| Compound | Case | Theory | Remark | Result |
|---|---|---|---|---|
| gallium mononitride (GaN) | Si_{Ga}–Cd_{Ga} complex, charge 0, C1 symmetry, local vibrational mode: the 3rd highest of 10 found about its light atoms, mainly a stretch of N-Si | RPBE at r2SCAN's lattice | the defect has a further local mode, which wasn't calculated; may lie within the host's longitudinal optical band | harmonic wavenumber 765 1/cm |
| Si(NHSiH3)F2-NHSiH3 + HO2⁻ (O-O intact) in aqueous solution, Si-N bond cleavage (silicon nitride cluster model) | 3 extra explicit H2O, [etchant] = 1 M, associative pathway | PBE0-D3(BJ)/SMD//B3LYP-D4 | this method missed its lab check; in ωB97M-V/SMD it lies below a neighboring minimum, so is no barrier from that side | free energy of the hydrogen-transfer transition state TS2 with respect to the isolated reactants at 25 °C -1.1 kJ/mol |
| pristine Cu(111) | surface Cu atom (bonded to 6 Cu, and to 2 O of the adsorbate; 1.0 Å above the adsorbate-free surface's top heavy atom) beside the adsorbed product of the step O2 → O* + O* (O2 dissociates at its O-O bond), adsorbed at a surface density of 1.14 × 10¹⁴ per cm² | r2SCAN+rVV10 | the product may have lower forms | Cu-Cu bond length (min) 2.70 Å; length of the longest copper–copper bond 2.80 Å; smallest r(Cu–O) to the adsorbed species 1.80 Å; d_max(Cu–O) to the adsorbate 1.81 Å |
| orthorhombic tritantalum pentanitride | K_{Ta} defect, 8f site, 6-fold N coordination, ⟨d⟩ = 2.09 Å | r2SCAN with HSE06 band edges | - | (2+/2-) thermodynamic transition level above the valence band edge 1.35 eV; (2+/2-) thermodynamic transition level below the conduction band edge 0.92 eV; (2-/4-) thermodynamic transition level above the valence band edge 1.81 eV; (2-/4-) thermodynamic transition level below the conduction band edge 0.46 eV |
| amorphous mixed oxide of indium, gallium and zinc in the atomic proportions 1:3:6 | O atom (bonded to 2 Ga and 2 Zn; 2.95 Å from the defect) at interstitial H (charge +1; as a hydroxyl; nearest metals Zn at 2.5 Å, Ga at 2.7 Å, In at 2.8 Å, Zn at 3.0 Å and Zn at 3.1 Å) | HSE06 on r2SCAN geometries | such values missed their lab check; a learned potential made the glass; the sign means little, as η is near 1 | NQCC C_Q for ¹⁷O -3.48 MHz |
| amorphous mixed oxide of indium, gallium and zinc in the atomic proportions 10:1:1 | In atom (bonded to 6 O; 2.90 Å from the defect) at interstitial H (charge +1; as a hydroxyl; nearest metals Ga at 2.4 Å, In at 2.6 Å, In at 2.8 Å, In at 2.9 Å and Zn at 3.2 Å) | DFT (r2SCAN) | not checked against measurements; a learned potential made the glass; includes a lasting rearrangement of the glass; without the cell's charged background, about 0.2 eV higher per unit of positive charge; with the core hole its sign may differ | initial-state chemical shift of the In 1s binding energy from its mean in the defect-free film -0.74 eV; initial-state contribution to the In 1s binding energy shift, referenced to the same atom with no defect present -0.32 eV |
| gaseous SiCl3(NHtBu) | name: (tert-butylamino)trichlorosilane | binary-encounter-Bethe (BEB) theory on G0W0 levels//ωB97X-D3(BJ) | not checked against measurements | total electron impact ionisation cross-section at 70 eV 26.5 Å²; total electron impact ionisation cross-section at 100 eV 25.5 Å²; total electron impact ionisation cross-section at 200 eV 19.9 Å²; total electron impact ionisation cross-section at 500 eV 11.5 Å²; total electron impact ionisation cross-section at 1000 eV 6.92 Å² |
| monoclinic HfO2(-111) ALD starting surface with 2.3 terminal hydroxyls and 2.3 bridging hydroxyls (OH) per nm² | reaction O-H* + V(NMe2)4 → O-V(NMe2)3* + HNMe2 (first ligand exchange), lateral cell area of 1.31 nm² | ωB97M-V//r2SCAN+rVV10 | r2SCAN+rVV10 missed its lab check on barriers; a lower path may exist | activation barrier relative to the adsorbed state 0.38 eV; ETS − E(separated reactants) -1.11 eV; reverse reaction barrier relative to the adsorbed product state 1.11 eV |